DFT results

hexagonal barium tin tantalum oxide Ba3SnTa2O9 [P63/m] was studied in HSE06, where its calculated bandgap equals 3.2 eV.
tetragonal yttrium zirconium antimonide YZrSb [I4/mmm] was studied in PBEsol, where its calculated bandgap equals 0.0 eV.